Calculated properties

- freestanding (11-20)-oriented film of wurtzite GaN (P63mc, 10 cation layers thick), surface loading of 3 H2O for every 29 Å² of each face: r²SCAN+rVV10 (remark: the same calculation in HSE06 missed its lab check; sensitive to the arrangement of H; the k-mesh can miss a band edge) IE from the bulk valence band edge (two-face mean) 5.69 eV
- m-Hf0.5Zr0.5O2 (011) slab in vacuum (P21/c, 8 cation layers), alternating Hf/Zr layers, 1 × (3 O → 2 N) substitution per face per 38 Å² cell: one-shot HSE06 on r²SCAN+rVV10 orbitals and geometries (remark: not checked against measurements; the k-mesh can miss a band edge) E_vac − E_VBM at the surface with the higher E_vac 5.95 eV, ionization energy of the surface with the lower vacuum level 5.91 eV, electron affinity of the surface with the higher vacuum level 1.30 eV, EA (lower-vacuum-level face) 1.26 eV, computed E_gap (counting any surface states) 4.65 eV
- Pca2_1 Hf0.5Zr0.5O2 (111) slab in vacuum (6 cation layers), polar axis c, Hf and Zr in alternate planes, with 1 × (OH⁻ added on the positive face and H⁺ added on the negative face), doped with 2 Gd for Hf and 1 O vacancy per 45 Å² cell, dopants in the middle layers: r²SCAN+rVV10 (remark: not checked against measurements; the doped film is only metastable; sensitive to the arrangement of H; the k-mesh can miss a band edge; 4f levels left out) IE (positive polar face) 6.58 eV, ionization potential of the negatively polarized surface 5.57 eV, EA (positive polar face) 2.84 eV, P− surface electron affinity 1.83 eV, computed E_gap (counting any surface states) 3.74 eV
- a free-standing (111) film of 5 cation layers cut from cubic (Fm-3m) ZrO2, at +3% biaxial strain, bare, held to its symmetry: one-shot HSE06 on r²SCAN+rVV10 orbitals and geometries (remark: this method missed its lab check; keeps its phase only while its symmetry is held; the k-mesh can miss a band edge) IE from the bulk valence band edge (two-face mean) 7.62 eV
- 10-cation-layer free-standing (110) slab of NaCl-type ZnO (Fm-3m), 3 adsorbed H2O per face in a 2×2 cell (51 Å²): one-shot HSE06 on r²SCAN+rVV10 orbitals and geometries (remark: not checked against measurements; sensitive to the arrangement of H; the k-mesh can miss a band edge) average ionization potential of the two surfaces 5.56 eV, average electron affinity (EA) of the top and bottom surfaces 2.50 eV, computed E_gap (counting any surface states) 3.07 eV
- m-ZrO2 (001) slab in vacuum (P21/c, 6 cation layers), 2×1 cell, bare, 2 Y on Zr sites and 1 O vacancy per 54 Å² cell, dopants in the outermost cation layer: r²SCAN+rVV10 (remark: not checked against measurements; the k-mesh can miss a band edge) ionization energy of the surface near the dopants 6.64 eV, E_vac − E_VBM at the far surface 7.83 eV, χ (dopant-side surface) 2.65 eV, E_vac − E_CBM at the far surface 3.84 eV, computed E_gap (counting any surface states) 4.00 eV
- freestanding (0001)-oriented film of wurtzite GaN (P63mc, 7 cation layers thick), 2×2 cell, 3 pairs of OH⁻ (+ face) and H⁺ (− face), 1 Ga → In per 35 Å² cell, dopants in the outermost cation plane at the − face: r²SCAN+rVV10 (remark: not checked against measurements; sensitive to the arrangement of H; the k-mesh can miss a band edge) IE (positive polar face) 5.12 eV, ionization potential of the negatively polarized surface 4.14 eV, EA (positive polar face) 2.99 eV, P− surface electron affinity 2.01 eV, computed E_gap (counting any surface states) 2.13 eV
- m-HfO2 (001) slab in vacuum (P21/c, 6 cation layers), 2×1 cell, bare, 2 Lu on Hf sites and 1 O vacancy per 53 Å² cell, dopants in the outermost cation layer: r²SCAN+rVV10 (remark: not checked against measurements; the k-mesh can miss a band edge; 4f levels left out) ionization energy of the surface near the dopants 6.87 eV, E_vac − E_VBM at the far surface 7.27 eV, χ (dopant-side surface) 2.81 eV, E_vac − E_CBM at the far surface 3.21 eV, computed E_gap (counting any surface states) 4.06 eV
- a free-standing (-111) film of 6 cation layers cut from monoclinic (P21/c) HfO2, with 2 H2O taken up on each face per 44 Å² cell: one-shot HSE06 on r²SCAN+rVV10 orbitals and geometries (remark: this method missed its lab check; sensitive to the arrangement of H; the k-mesh can miss a band edge) IE from the bulk valence band edge (two-face mean) 7.24 eV
- a free-standing (110) film of 6 cation layers cut from rutile (P42/mnm) SnO2, 2×1 cell, bare, doped with 1 Zn for Sn and 1 O vacancy per 43 Å² cell, dopants in the second cation layer: r²SCAN+rVV10 (remark: not checked against measurements; the k-mesh can miss a band edge) ionization energy of the surface near the dopants 7.69 eV, E_vac − E_VBM at the far surface 7.76 eV, χ (dopant-side surface) 6.54 eV, E_vac − E_CBM at the far surface 6.60 eV, computed E_gap (counting any surface states) 1.16 eV
- unsupported (110) slab of rutile SnO2 (space group P42/mnm) containing 6 cation layers, dopants in the surface cation layer: 1 Ti for Sn in a bare 2×1 cell of 43 Å²: one-shot HSE06 on r²SCAN+rVV10 orbitals and geometries (remark: not checked against measurements; the k-mesh can miss a band edge) ionization energy of the surface near the dopants 8.05 eV, E_vac − E_VBM at the far surface 8.64 eV, χ (dopant-side surface) 5.65 eV, E_vac − E_CBM at the far surface 6.25 eV, computed E_gap (counting any surface states) 2.39 eV
- unsupported (101) slab of rutile GeO2 (space group P42/mnm) containing 6 cation layers, 2 adsorbed HF per face in a 2×1 cell (46 Å²): r²SCAN+rVV10 (remark: not checked against measurements; sensitive to the arrangement of H; the k-mesh can miss a band edge) average ionization potential of the two surfaces 8.16 eV, average electron affinity (EA) of the top and bottom surfaces 5.75 eV, computed E_gap (counting any surface states) 2.40 eV
- Pca2_1 Hf0.5Zr0.5O2 (001) slab in vacuum (6 cation layers), P along c, Hf/Zr alternating planes, 1×2, +P face capped with 2 OH⁻ and −P face with 2 H⁺, 1×Be_Hf and 1×V_O per 53 Å² cell, dopants in the topmost cation layer at the OH⁻-capped +P face: r²SCAN+rVV10 (remark: not checked against measurements; includes a lasting rearrangement of the host; sensitive to the arrangement of H; the k-mesh can miss a band edge) IE (positive polar face) 6.83 eV, ionization potential of the negatively polarized surface 5.69 eV, EA (positive polar face) 2.82 eV, P− surface electron affinity 1.68 eV, computed E_gap (counting any surface states) 4.01 eV
- m-HfO2 (001) slab in vacuum (P21/c, 6 cation layers), 2×1, no adsorbates, 2 Nd_Hf + 1 V_O / 53 Å², dopants mid-film: r²SCAN+rVV10 (remark: not checked against measurements; the doped film is only metastable; the k-mesh can miss a band edge; 4f levels left out) E_vac − E_VBM at the surface with the higher E_vac 7.42 eV, ionization energy of the surface with the lower vacuum level 6.84 eV, electron affinity of the surface with the higher vacuum level 3.78 eV, EA (lower-vacuum-level face) 3.19 eV, computed E_gap (counting any surface states) 3.64 eV
- Pca2_1 HfO2 (100) slab in vacuum (6 cation layers), c-axis polarization, clean 1×2 cell, 2 substitutional Sc on Hf and 1 O vacancy per 51 Å² cell, dopants at mid-thickness: r²SCAN+rVV10 (remark: not checked against measurements; the doped film is only metastable; the k-mesh can miss a band edge) E_vac − E_VBM at the surface with the higher E_vac 7.67 eV, ionization energy of the surface with the lower vacuum level 7.40 eV, electron affinity of the surface with the higher vacuum level 3.68 eV, EA (lower-vacuum-level face) 3.40 eV, computed E_gap (counting any surface states) 4.00 eV
- Pca2_1 Hf0.5Zr0.5O2 (100) slab in vacuum (6 cation layers), polar axis c, Hf and Zr in alternate planes, 1×2 cell, bare, doped with 1 Ce for Hf per 51 Å² cell, dopants in the middle layers: r²SCAN+rVV10 (remark: not checked against measurements; the k-mesh can miss a band edge) IP (face with the higher vacuum level prior to doping) 7.58 eV, IE on the side of the slab with the lower vacuum level before doping 7.34 eV, EA, face with the higher undoped vacuum level 5.72 eV, χ at the face whose vacuum level was lower before doping 5.48 eV, computed E_gap (counting any surface states) 1.86 eV
- m-HfO2 (001) slab in vacuum (P21/c, 6 cation layers), 2×1 cell, bare, 1 Ba on Hf sites and 1 O vacancy per 53 Å² cell, dopants in the outermost cation layer: one-shot HSE06 on r²SCAN+rVV10 orbitals and geometries (remark: not checked against measurements; includes a lasting rearrangement of the host; the k-mesh can miss a band edge) ionization energy of the surface near the dopants 6.32 eV, E_vac − E_VBM at the far surface 8.17 eV, χ (dopant-side surface) 1.82 eV, E_vac − E_CBM at the far surface 3.66 eV, computed E_gap (counting any surface states) 4.50 eV
- unsupported (0001) film of hexagonal (P-3m1) La2O3, 4 cation layers thick, indexed with a = 3.9 Å, b = 3.9 Å, c = 6.1 Å, (2×2) slab, each surface with 3 adsorbed NH3 per 53 Å²: r²SCAN+rVV10 (remark: the same calculation in HSE06 missed its lab check; sensitive to the arrangement of H; the k-mesh can miss a band edge) IE from the bulk valence band edge (two-face mean) 3.88 eV
- Pca2_1 ZrO2 (111) slab in vacuum (6 cation layers), polar direction [001], 1×2 periodicity, 2 each of OH⁻/H⁺ adsorbed on the positive/negative surface, 2 Zr-site Al and 1 V_O, all per 92 Å² cell, dopants in the film's center: r²SCAN+rVV10 (remark: not checked against measurements; sensitive to the arrangement of H; the k-mesh can miss a band edge) IE (positive polar face) 6.47 eV, ionization potential of the negatively polarized surface 6.07 eV, EA (positive polar face) 2.44 eV, P− surface electron affinity 2.04 eV, computed E_gap (counting any surface states) 4.03 eV
- unsupported (101) slab of rutile TiO2 (space group P42/mnm) containing 6 cation layers, 2×1 cell (50 Å²), 1 O on each side, each exchanged for 2 Cl: one-shot HSE06 on r²SCAN+rVV10 orbitals and geometries (remark: not checked against measurements; the k-mesh can miss a band edge) average ionization potential of the two surfaces 8.80 eV
- Pca2_1 Hf0.5Zr0.5O2 (111) slab in vacuum (6 cation layers), polar axis c, Hf and Zr in alternate planes, 1×2 cell, with 2 × (OH⁻ added on the positive face and H⁺ added on the negative face), doped with 1 Si for Hf per 91 Å² cell, dopants in the outermost cation layer at the polarization's negative face: one-shot HSE06 on r²SCAN+rVV10 orbitals and geometries (remark: not checked against measurements; sensitive to the arrangement of H; the k-mesh can miss a band edge) IE (positive polar face) 7.35 eV, ionization potential of the negatively polarized surface 7.02 eV, EA (positive polar face) 2.02 eV, P− surface electron affinity 1.68 eV, computed E_gap (counting any surface states) 5.33 eV
- free-standing (100) film of 6 cation layers cut from body-centred tetragonal (P42/mnm) AlN, indexed with a = 5.3 Å, b = 5.3 Å, c = 3.1 Å, (2×1) slab, each surface with 2 adsorbed HF per 33 Å²: r²SCAN+rVV10 (remark: the same calculation in HSE06 missed its lab check; sensitive to the arrangement of H; the k-mesh can miss a band edge) IE from the bulk valence band edge (two-face mean) 8.54 eV
- unsupported (100) nanosheet of 2 cation layers taken from the Pbcn polymorph of SnO2 (isostructural with α-PbO2), Miller indices referred to a 4.7 × 5.7 × 5.2 Å cell, clean surface: one-shot HSE06 on r²SCAN+rVV10 orbitals and geometries (remark: this method missed its lab check; the k-mesh can miss a band edge) IE from the bulk valence band edge (two-face mean) 9.62 eV
- a free-standing (100) film of 6 cation layers cut from polar orthorhombic (Pca21) ZrO2, polar axis c, 1×2 cell, bare, doped with 1 Ca for Zr and 1 O vacancy per 51 Å² cell, dopants in the outermost cation layer: r²SCAN+rVV10 (remark: not checked against measurements; the doped film is only metastable; the k-mesh can miss a band edge) ionization energy of the surface near the dopants 6.90 eV, E_vac − E_VBM at the far surface 7.59 eV, χ (dopant-side surface) 2.89 eV, E_vac − E_CBM at the far surface 3.58 eV, computed E_gap (counting any surface states) 4.01 eV
- m-HfO2 (-111) slab in vacuum (P21/c, 6 cation layers), with 2 H2O taken up on each face, doped with 1 La for Hf and 1 interstitial H per 44 Å² cell, dopants in the middle layers: one-shot HSE06 on r²SCAN+rVV10 orbitals and geometries (remark: not checked against measurements; sensitive to the arrangement of H; the k-mesh can miss a band edge) E_vac − E_VBM at the surface with the higher E_vac 7.33 eV, ionization energy of the surface with the lower vacuum level 6.67 eV, electron affinity of the surface with the higher vacuum level 1.96 eV, EA (lower-vacuum-level face) 1.30 eV, computed E_gap (counting any surface states) 5.37 eV
- a free-standing (001) film of 6 cation layers cut from monoclinic (P21/c) Hf0.5Zr0.5O2, Hf and Zr in alternate planes, 2×1 cell, bare, doped with 1 Ti for Hf per 53 Å² cell, dopants in the outermost cation layer at the face with the lower vacuum level before doping: one-shot HSE06 on r²SCAN+rVV10 orbitals and geometries (remark: not checked against measurements; includes a lasting rearrangement of the host; the k-mesh can miss a band edge) IP (face with the higher vacuum level prior to doping) 8.34 eV, IE on the side of the slab with the lower vacuum level before doping 8.22 eV, EA, face with the higher undoped vacuum level 3.33 eV, χ at the face whose vacuum level was lower before doping 3.21 eV, computed E_gap (counting any surface states) 5.01 eV
- a free-standing (001) film of 5 cation layers cut from θ (C2/m) Al2O3, indexed on a 11.8 × 2.9 × 5.6 Å cell, bare: one-shot HSE06 on r²SCAN+rVV10 orbitals and geometries (remark: not checked against measurements; the k-mesh can miss a band edge) E_vac − E_VBM at the surface with the higher E_vac 9.47 eV, electron affinity of the surface with the higher vacuum level 4.80 eV, EA (lower-vacuum-level face) 3.03 eV, computed E_gap (counting any surface states) 4.67 eV
- freestanding anatase (I41/amd) TiO2 (101) slab with 6 cation layers, 1 Y_Ti and 1 H_i in a bare 2×1 cell of 39 Å², dopants in the first subsurface cation layer: r²SCAN+rVV10 (remark: not checked against measurements; the k-mesh can miss a band edge) ionization energy of the surface near the dopants 7.45 eV, E_vac − E_VBM at the far surface 7.68 eV, χ (dopant-side surface) 4.81 eV, E_vac − E_CBM at the far surface 5.04 eV, computed E_gap (counting any surface states) 2.65 eV
- unsupported (0001) film of hexagonal (P-3m1) La2O3, 6 cation layers thick, 1 yttrium in place of lanthanum per 53 Å² cell, second cation layer, clean surfaces, 2×2, Miller indices from a 3.9×3.9×6.1 Å cell: r²SCAN+rVV10 (remark: not checked against measurements; the k-mesh can miss a band edge) ionization energy of the surface near the dopants 5.61 eV, E_vac − E_VBM at the far surface 5.59 eV, χ (dopant-side surface) 1.36 eV, E_vac − E_CBM at the far surface 1.34 eV, computed E_gap (counting any surface states) 4.24 eV
- a free-standing (-111) film of 6 cation layers cut from monoclinic (P21/c) Hf0.5Zr0.5O2, Hf and Zr in alternate planes, bare, doped with 2 Ga for Hf and 1 O vacancy per 44 Å² cell, dopants in the middle layers: one-shot HSE06 on r²SCAN+rVV10 orbitals and geometries (remark: not checked against measurements; the k-mesh can miss a band edge) E_vac − E_VBM at the surface with the higher E_vac 7.67 eV, ionization energy of the surface with the lower vacuum level 7.55 eV, electron affinity of the surface with the higher vacuum level 2.65 eV, EA (lower-vacuum-level face) 2.53 eV, computed E_gap (counting any surface states) 5.02 eV
- Pca2_1 ZrO2 (001) slab in vacuum (6 cation layers), polar axis [001], 1×2 slab with 2 OH⁻ added to the positively poled face and 2 H⁺ to the negatively poled face, 2 Zr replaced by Ga and 1 O removed per 53 Å² cell, Ga in the outermost cation layer of the positively poled face: one-shot HSE06 on r²SCAN+rVV10 orbitals and geometries (remark: not checked against measurements; includes a lasting rearrangement of the host; sensitive to the arrangement of H; the k-mesh can miss a band edge) IE (positive polar face) 7.30 eV, ionization potential of the negatively polarized surface 6.69 eV, EA (positive polar face) 2.17 eV, P− surface electron affinity 1.55 eV, computed E_gap (counting any surface states) 5.13 eV
- freestanding anatase (I41/amd) TiO2 (101) slab with 6 cation layers, p(2×1), clean surfaces, 1 Zr on Ti sites per 39 Å², dopants in the central layers: r²SCAN+rVV10 (remark: not checked against measurements; the k-mesh can miss a band edge) E_vac − E_VBM at the surface with the higher E_vac 7.72 eV, ionization energy of the surface with the lower vacuum level 7.66 eV, electron affinity of the surface with the higher vacuum level 5.08 eV, EA (lower-vacuum-level face) 5.01 eV, computed E_gap (counting any surface states) 2.65 eV